{"compound": "AuAsSe", "space_group": "P2_1/m", "system": "4.5 GPa", "method": "DFT-PBEsol", "volume [Å³/atom]": 19.1}
{"compound": "Pb2CdZnSe4", "space_group": "Pmmm", "method": "DFT-r2SCAN", "volume [Å³/atom]": 25.4}
{"compound": "Pd4AuAgSn4", "space_group": "Pm", "method": "DFT-PBEsol", "volume [Å³/atom]": 19.1}
{"compound": "TaW5Mo", "space_group": "Fmm2", "system": "-1.5% biaxial strain parallel to (001)", "method": "DFT-r2SCAN", "volume [Å³/atom]": 15.8}